r²SCAN gives the 11 non-hydroxyl O atoms (those within 4 Å of the defect) at interstitial H (charge -1; as a hydroxyl; nearest metals Zn at 2.5 Å, In at 2.5 Å, In at 2.6 Å, Zn at 2.6 Å and In at 3.6 Å) in low-density amorphous InGaZnO4 (5.24 g/cm³) (remark: not checked against measurements; a learned potential made the glass; metals trap two of the electrons, and in HSE06 such forms are almost never as stable as charge +1; includes a lasting rearrangement of the glass; without the cell's charged background, about 0.2 eV higher per unit of positive charge) a site-averaged initial-state O 1s CLBE shift relative to the same sites without the defect of 0.01 eV.